DFT results

## AlN, Ta_Al defect, charge 0, spin 1, about C3v symmetry, nucleus: Al with 4 N at 1.86 to 1.90 Å, 3.19 Å from the atom with the most spin, mean of 6 alike
r2SCAN on HSE06 geometries results
remark: the isotropic part lacks core polarization
isotropic component of the aluminum-27 hyperfine interaction: 11.5 MHz
²⁷Al anisotropic hyperfine constant b (A∥ = a + 2b): 0.81 MHz